r²SCAN on PBEsol geometries predicts that randomly placed Rh atoms on Ni sites in NiSi [Pnma] (3.1 per 100 lattice sites, or 6% of the Ni sites) has an electronic density of states at the Fermi energy, N(E$_F$) of 0.25 states/(eV atom).
PBEsol on rescaled r²SCAN geometries gives a free-standing [110] NW (diameter 0.42 nm) of tantalum carbide TaC [Fm$\bar{3}$m] (modeled as a periodic Ta$_2$C$_2$ cell of 4 atoms) a broadened density of states at the Fermi level (E$_F$ in the band gap) of 0.360 states/(eV atom).
PBEsol on rescaled r²SCAN geometries gives a free-standing [0001] NW (diameter 0.44 nm) of Pt$_2$Al$_3$ intermetallic [P$\bar{3}$m1] (modeled as a periodic Al$_3$Pt$_2$ cell of 5 atoms) an electronic density of states at the Fermi energy, N(E$_F$) of 0.161 states/(eV atom).
DFT (r2SCAN) gives a free-standing [10$\bar{1}$0] NW (diameter 0.82 nm) of niobium silicide NbSi$_2$ [P6$_2$22] (modeled as a periodic Nb$_{10}$Si$_{20}$ cell of 30 atoms) (remark: magnetic here, unlike the bulk, perhaps spuriously; its moments gain little, and may vanish with more k-points) an electronic density of states at the Fermi energy, N(E$_F$) of 0.483 states/(eV atom).
LDA on PBEsol geometries gives Co lattice sites left vacant at random in cobalt silicide Co$_2$Si [Pnma] (starting from ferromagnetic order, with defects on 18% of cobalt positions, or 12.0 out of 100 sites in the crystal) (remark: any ferromagnetism of this host is weak, and may not be real; a cell changed shape, which a film might not allow) an electronic density of states at the Fermi energy, N(E$_F$) of 0.91 states/(eV atom).
RPBE on rescaled r²SCAN geometries gives a free-standing 0.85 nm thick (11-20) film of Al3Ir [P63/mmc] (4 atomic layers) an electronic density of states at the Fermi energy, N(E$_F$) of 0.277 states/(eV atom).
DFT (PBEsol) gives chemical (antisite) disorder in Al$_3$Ti intermetallic [I4/mmm] (D022 structure, Bragg-Williams order parameter 0.75 (1 = perfect order, 0 = random), initialized ferromagnetically) (remark: relaxed without spin) an electronic density of states at the Fermi energy, N(E$_F$) of 0.50 states/(eV atom) and a per-atom energy increase over the pristine crystal of 0.104 eV atom⁻¹.
LDA on PBEsol geometries predicts that C atoms randomly occupying interstitial sites in CoAl intermetallic [Pm$\bar{3}$m] (6.1 defects per 100 lattice sites, initialized ferromagnetically) (remark: not fully relaxed) has an electronic density of states at the Fermi energy, N(E$_F$) of 0.66 states/(eV atom).
PBEsol on rescaled r²SCAN geometries gives a free-standing 0.77 nm diameter [111] nanowire of Nb3Al [Pm-3n] (24 atoms per repeat, as Al6Nb18) (remark: functionals differ widely on its moments) an electronic density of states at the Fermi energy, N(E$_F$) of 1.34 states/(eV atom).
DFT (r2SCAN) gives a freestanding 1.75-nm-thick (100)-oriented thin film of cobalt silicide CoSi [P2$_1$3] (32 atomic layers thick, Co/Si termination on both sides, each cut 0.87 Å above the adjacent Co/Si layer, ordered H adsorption on the top side at a coverage of 5.2 atoms/nm²) (remark: magnetic here, unlike the bulk, perhaps spuriously; functionals differ widely on its moments) a Fermi-level DOS normalized per conductor atom of 0.244 states/(eV atom).
r²SCAN on PBEsol geometries predicts that randomly distributed Cl_Mo substitutional defects in Mo [Im$\bar{3}$m] (3.0 defects per 100 lattice sites) has an electronic density of states at the Fermi energy, N(E$_F$) of 0.55 states/(eV atom).
PBEsol + non-self-consistent spin-orbit coupling on rescaled r²SCAN geometries predicts that a freestanding 0.73-nm-thick (001)-oriented thin film of zirconium silicide ZrSi$_2$ [Cmcm] (thickness of 4 atomic planes) has an electronic density of states at the Fermi energy, N(E$_F$) of 0.382 states/(eV atom).